DFT-PBEsol gives ordered Ta₅Mo₀.₅W₀.₅Co₄ (I4/mmm, No. 139) an electronic density of states near the Fermi level (within about 0.4 eV) of 1.124 states/eV per atom and a ΔE_mix vs. P4/mmm Ta₅MoCo₄ and P4/mmm Ta₅WCo₄ of 0.291 meV per atom.